According to RPBE + defect scattering theory, Al3Sc (space group Pm-3m) (remark: not checked against measurements; this defect holds the excess only above a site fraction of about 2e-07 at 400 °C) has a residual resistivity per at.% excess Sc in the dilute limit, with Sc_Al antisite defects of 15.5 μΩ cm.